Formula; Space group; System; Functional; Result
LaSc3InN5; C2/m; -; r²SCAN; volume 12.9 Å³/atom
tungsten molybdenum oxide (WMo2O7); P-1; -; r2SCAN+rVV10; formation energy -2.21 eV/atom
Mn3SbAs; P3m1; (11-20) surface; r2SCAN+rVV10; ionization energy 4.64 eV
protactinium manganese germanide (PaMn2Ge2); I4/mmm; -; r²SCAN; "shear modulus 64 GPa; Young's modulus 160 GPa"
HgNi3O4; R-3m; -; spin-polarised G0W0 from HSE06; margin from the conduction edge up to the lowest empty d level by G0W0 from HSE06 3.40 eV
ReN2; P21/c; -; PBEsol, at 300 K with vibrations; volume at 300 K with vibrations by PBEsol 8.91 Å³ per atom
RbLuCl3; P63/mmc; -; HSEsol; net magnetic moment 0.00 μB/atom
europium nickel nitride (EuNi3N3); R-3; -; r²SCAN; formation energy -0.31 eV/atom
lanthanum scandium aluminum oxide (La3Sc2AlO9); C2/c; -; r²SCAN; "density 6.01 g/cm³; energy above competing phases 28 meV/atom; cohesive energy 6.99 eV/atom"
VMo2Si2; P4/mbm; -; r²SCAN; "shear modulus 115 GPa; Young's modulus 292 GPa"
Fe-Cu-Be-Al compound Fe2CuBe2Al; P4/mmm; (101) surface plane; r²SCAN; surface energy 2.07 J/m2
VOF; P1; -; r2SCAN+U; "shear modulus 80 GPa; Young's modulus 207 GPa"
BaAl2ZrO6; P-1; -; r²SCAN; "density 4.64 g/cm³; energy above competing phases 23 meV/atom; cohesive energy 6.63 eV/atom"
Cs-Ag-Bi compound Cs3Ag3Bi2; Cmce; -; r²SCAN; volume 42.2 Å³/atom
lanthanum vanadium fluoride (LaVF7); P-1; -; r2SCAN+U+rVV10; volume 11.7 Å³/atom
In2SiTe5; Cmc21; -; r2SCAN+rVV10; volume 34.5 Å³/atom
Si4CF12; I23; -; rev-vdW-DF2; net magnetic moment 0.00 μB/atom
manganese cobalt aluminum germanide (Mn3CoAlGe); P4mm; -; r²SCAN; volume 13.8 Å³/atom
silver zinc indium selenide (AgZn2InSe4); P-3m1; -; r2SCAN+rVV10; "density 6.18 g/cm³; energy above competing phases 37 meV/atom; cohesive energy 3.13 eV/atom"
Fe4AlGeSi4; Pmma; spin polarisation off; r²SCAN; formation energy -0.18 eV/atom
Mg3PN; Pm-3m; -; r²SCAN; "shear modulus 86 GPa; Young's modulus 200 GPa"
La2ZnNiS6; P212121; -; r2SCAN+rVV10; net magnetic moment 0.00 μB/atom
Bi2NiSiS6; P-1; -; r2SCAN+rVV10; volume 21.2 Å³/atom
Mg-Pt-Ga compound MgPtGa; P6_3/mmc; -; r²SCAN; volume 16.1 Å³/atom